DFT results

According to MACE-MPA-0 (machine-learned potential), rock-salt CdS in Fm-3m (+4.5% biaxial strain in the (001) plane, other dimensions held) has a lowest optical phonon at the zone centre (negative if imaginary) of -64.69 cm⁻¹.